First-principles data

one-shot HSE06 on r2SCAN+rVV10 orbitals and geometries gives an m-HfO2 (-111) slab in vacuum (P21/c, 6 cation layers) (bare, doped with 1 Ti for Hf per 44 Å² cell, dopants in the outermost cation layer) (remark: the same calculation in r2SCAN+rVV10 missed its lab check) an E_segr relative to Ti in the middle of the slab (negative means segregation is preferred) of -0.274 eV per Ti. r2SCAN on r2SCAN+rVV10 geometries gives a free-standing (100) film of 6 cation layers cut from polar orthorhombic (Pca21) Hf0.5Zr0.5O2 (polar axis c, Hf and Zr in alternate planes, 1×2 cell, bare, doped with 1 Ti for Hf per 51 Å² cell, dopants in the outermost cation layer at the face with the lower vacuum level before doping) (remark: the same calculation in r2SCAN+rVV10 missed its lab check; the doped film is only metastable with the dopants in the middle) an E_segr relative to Ti in the middle of the slab (negative means segregation is preferred) of -0.622 eV per Ti. LDA on r2SCAN+rVV10 geometries gives an m-ZrO2 (-111) slab in vacuum (P21/c, 6 cation layers) (bare, doped with 1 Ti for Zr per 44 Å² cell, dopants in the outermost cation layer) (remark: the same calculation in r2SCAN+rVV10 missed its lab check) an E_segr relative to Ti in the middle of the slab (negative means segregation is preferred) of -0.170 eV per Ti.